[PBE0-D3(BJ)/SMD//B3LYP-D4] Si–H bond cleavage in Si(SiH3)3-H (Si cluster model) by H2O in aqueous solution, 3 further explicit waters, in pure water, an alternative to the lowest path found, direct path with no adduct (remark: this method missed its lab check): ΔG‡ at 25 °C (maximum rise in G from the reactants or any prior minimum) = 140.3 kJ/mol
[B3LYP-D4/C-PCM] transition state 2 of the Si(OSiH3)2Cl-OSiH3 + OH⁻ reaction in aqueous solution (Si–O scission, cluster model of SiO2), 3 further explicit waters, etchant at 1 mol/L, associative path; at this point: Si-O breaks and H transfer: distance between the central Si and the leaving O = 2.401 angstrom, magnitude of the imaginary frequency ν‡ = 167 cm-1
[transition-state theory on rev-vdW-DF2//r2SCAN+rVV10] β-Si3N4(0001) with 6.0 NH2 and 6.0 NH per nm², reaction N-Hf(NEtMe)3* + NH3 → N-Hf(NH2)(NEtMe)2* + HNEtMe (co-reactant's ligand exchange; following N-H* + Hf(NEtMe)4 → N-Hf(NEtMe)3* + HNEtMe; the grafted Hf is bonded to one NH and one NH2 of the surface), 1.50 nm² cell (remark: r2SCAN+rVV10 missed its lab check on barriers): log10 of the rate coefficient in s⁻¹ for crossing the barrier out of the adsorbed state at 300 °C = 5.9, log10 of the rate coefficient in s⁻¹ for crossing the barrier out of the adsorbed state at 400 °C = 7.0
[DFT (PBEsol)] interstitial H at the Σ5 (310)[001] symmetric tilt grain boundary in θ-CuAl2, one solute atom per 0.91 nm² (remark: not checked against measurements): Δ(2γ_int) per solute atom in the Rice-Wang model, solute in the as-cleaved position (negative = embrittling) = -0.48 eV
[rev-vdW-DF2] orthorhombic Rh2Si (Pnma, No. 62), (102) face, outer planes as cut: Si/Si2/Si/Rh at depths of 0.0/0.2/0.4/0.6 Å, axes: 5.5 × 3.9 × 7.4 Å (remark: not checked against measurements): surface formation energy (at mid-range chemical potentials) = 2.2 J m⁻², surface formation energy (Si-poor limit) = 2.5 J m⁻², surface formation energy (Si-rich limit) = 1.9 J m⁻²
[transition-state theory on HSE06-D3(BJ)//r2SCAN+rVV10] otherwise hydrogen-terminated Si(001) 2x1 surface, reaction P(SiH3)3(g) → P(SiH3)2* + SiH3* (dissociative adsorption) at the two atoms of one dimer (bare Si and bare Si), 2.36 nm² cell (remark: r2SCAN+rVV10 missed its lab check on barriers): log10 of the rate coefficient in s⁻¹ for crossing the barrier out of the adsorbed state at 400 °C = 10.5, log10 of the rate coefficient in s⁻¹ for crossing the barrier out of the adsorbed state at 600 °C = 11.0, log10 of the rate coefficient in s⁻¹ for crossing the barrier out of the adsorbed state at 800 °C = 11.4, log10 of the rate coefficient in s⁻¹ for crossing the barrier out of the adsorbed state at 1000 °C = 11.6
[CCSD(T)//PBE0-D3(BJ)] gas-phase reaction Al(CH2CHCH2)(C2H5)2 → AlH(CH2CHCH2)(C2H5) + C2H4 (remark: the same calculation in ωB97M-V missed its lab check on main-group barriers; a bond opens before this saddle, over an unknown barrier): activation enthalpy at 298 K (one step) = 133.6 kJ/mol
[r2SCAN with HSE06 band edges + a hydrogenic model with r2SCAN's band mass] anatase TiO2, Nb replacing Ti (remark: less sure for a partly filled d or f shell; the host's gap is unsure; this method missed its lab check): charge-state transition level (0/+1) referenced to the VBM = 3.63 eV, donor ionization energy (0/+1) = 0.00 eV [expt.: TiO2 (phase not stated): defect level below the conduction band 0.05 eV (for Nb, donor, approximate ionization energy), defect level below the conduction band 0.2 eV (for Nb, donor, impurity ionisation energy)]
[LAK on r2SCAN geometries] amorphous InGaZnO4 generated with a cooling rate of 270 K/ps, O atom (bonded to 1 In and 3 Zn; 3.60 Å from the defect) at an O vacancy holding one H (charge -1; as H on metal; the missing O was bonded to 1 In and 2 Ga; nearest metals Ga at 1.7 Å, Ga at 1.8 Å, In at 2.5 Å, Ga at 3.4 Å and Zn at 3.4 Å) (remark: such values missed their lab check; a learned potential made the glass; metals trap two of the electrons, and in HSE06 such forms are almost never as stable as charge +1; includes a lasting rearrangement of the glass; the sign means little, as η is near 1): C_Q(¹⁷O) = -1.28 MHz
[RPBE ΔSCF on r2SCAN+rVV10 geometries] bare (0001)-oriented ruthenium surface, surface Ru atom (bonded to 9 Ru, and to O and C of the adsorbate; level with the adsorbate-free surface's top heavy atom; one of 2 alike) beside reacted tricarbonyl(1,3-cyclohexadiene)ruthenium (split into C8H8O2Ru (on Ru) and CO (on Ru)), coverage 0.99 per nm² (remark: its lab check passed, but had no case like this; other products may be lower): Ru 3d5/2 binding energy (referenced to the Fermi level, calibrated to one measured line) = 279.82 eV, Ru 3d5/2 chemical shift referenced to the substrate's own Ru 3d5/2 line = -0.17 eV
[PBEsol on r2SCAN+rVV10 geometries] unsupported (110) nanosheet comprising 3 cationic layers of c-ZrO2 (Fm-3m), bare, held to its symmetry (remark: not checked against measurements): E(parent bulk) − E(monoclinic P21/c bulk) = 143.3 meV per cation
[r2SCAN+rVV10] pseudomorphic Ir/Pt(100), 3 monolayers (remark: the program warned about an electronic state): electron work function = 5.60 eV, minimum interatomic distance between the first monolayer and substrate Pt = 2.75 angstrom, Bader atomic charge averaged over the first layer = 0.05 e, absolute value of the Hirshfeld-projected spin moment per atom, top layer = 0.00 μB, top-layer ε_d relative to E_F = -2.00 eV
[PBEsol ΔSCF on r2SCAN+rVV10 geometries] Mo(110), with half a layer of O in threefold hollows (2×1), C atom (in C2H6N; bonded to 3 H and N; one of 2 alike) of reacted Hf(NMe2)4 (split into C6H18HfN3 (on Mo and O) and C2H6N (on Mo)), coverage 0.89 per nm² (remark: not checked against measurements; other products may be lower): BE(C 1s) + Φ(adsorbate-free surface) − BE(C 1s, C bonded to 3 H and N in Hf(NMe2)4 gas) = -0.64 eV
[B2GP-PLYP-D3(BJ)//ωB97X-D3(BJ)] the gas-phase dissociative ionization e⁻ + MnCp2 → MnCp⁺ + Cp + 2 e⁻ (remark: not checked against measurements; a ground state's spin is unsure): thermochemical threshold E_th(0 K) = 9.52 eV
[ωB97M-V/SMD//B3LYP-D4 with 12 explicit outer waters] the aqueous equilibrium [Cu(H2O)6]²⁺ + C5H7NO4²⁻ ⇌ [Cu(C5H7NO4)(H2O)3] + 3 H2O, ligand, in any protonation state: L-glutamate (remark: this method missed its lab check; the method's mean absolute error on like measurements is 1.8 log units): decadic logarithm of the complexation constant at 25 °C = 10.1, ΔG°_rxn(25 °C) = -57.7 kJ/mol
[r2SCAN+rVV10] amorphous SiO2 with 4.1 OH per nm², reaction C5H15N2Si* + H* → CH4 + C4H12N2Si* at a full inhibitor layer of tris(dimethylamino)(methyl)silane (bound by SiMe(NMe2)3 + H* → SiC5H15N2* + C2H7N; 1.4 per nm²), 1.45 nm² cell (remark: one patch of a glass that a learned potential made; the saddle may be that of another motion; the slab has a lower form): d_TS(H–C) of the bond formed in the reaction = 1.11 angstrom, d_TS(Si–C) of the bond cleaved in the reaction = 2.98 angstrom, d_TS(O–H) of the bond cleaved in the reaction = 2.09 angstrom, lower bound on ν_imag of the transition state = 55 cm-1, ΔZPE‡ = -0.03 eV